First-principles data

At the r²SCAN level, Mo3FeNi2N [Fd-3m, cubic] shows an energy of formation of -0.20 eV/atom.
According to r²SCAN, CaLaO(O2)F [Cm, monoclinic] has a density of 4.75 g/cm³, an energy above competing phases of 23 meV/atom and a cohesive energy of 5.72 eV/atom.
According to r²SCAN+U, NiFeF4 [Cmmm, orthorhombic] has a density of 4.52 g/cm³ and an energy above competing phases of 9 meV/atom.
At the r²SCAN+rVV10 level, the (10-11) surface of 3R-CaSi2 [R-3m] shows a work function of 4.17 eV.
According to r²SCAN, a (110) slab of Zr3Se4 [Cmmm, orthorhombic] (remark: perhaps lowered by a distortion) has a surface energy of 0.59 J/m2.
According to Boltzmann equation in PET-MAD, on a structure that the potential relaxed and DFT didn't, Zn3Be2GeP2Se4 [P-4m2, tetragonal] (temperature: 300) has a share of the lattice thermal conductivity that is tunnelling between modes at 300 K by the Boltzmann equation in a learned potential of 0.46 %, a share of the heat-carrying phonons' scattering that is by four-phonon collisions at 300 K by the Boltzmann equation in a learned potential of 7.8 %, a free path beyond which half of the heat is carried at 300 K by the Boltzmann equation in a learned potential of 195.3 nm, a lattice thermal conductivity along a at 300 K by the Boltzmann equation in a learned potential of 28.22 W/(m K), a lattice thermal conductivity along b at 300 K by the Boltzmann equation in a learned potential of 28.22 W/(m K) and a lattice thermal conductivity along c at 300 K by the Boltzmann equation in a learned potential of 14.69 W/(m K).
At the r²SCAN level, zeta-dimanganese nitride shows a shear modulus of 86 GPa and a Young's modulus of 205 GPa.
At the r²SCAN level, K2SnNb3O9 [P3m1, trigonal] shows an energy of formation of -2.56 eV/atom.